First-principles data

Formula  Symmetry  System  Theory  Result
Sr2As2O2S3  C2/m, No. 12  -  r2SCAN  calculated E_gap 1.44 eV
TaCrSr2O6  P4/mbm, No. 127  spin-polarized, FM  PBEsol  mean atomic volume 12.1 A^3/atom
Cd2AuPtLa  P4/nmm, No. 129  -  LDA  electronic density of states near the Fermi level (within about 0.2 eV) 0.403 states/eV per atom
VS  F-43m  -  vdW-DF-cx  magnetization M 1.15 μB per atom
Zn2CdMgTe4  Amm2, No. 38  -  ωB97X  calculated E_g^dir 6.215 eV
MgO  Pm-3m  at 16 GPa  HSE06  m_e* 0.33 m_0
Ge2N2O  Imm2  -  LDA  directional harmonic mean hole mass ⟨1/m_h*⟩⁻¹ 1.397 m_0
Ni3Fe  I4/mmm, No. 139  using the FePd3 cell parameters  LDA  μ_orb of the most magnetic element 0.090 μ_B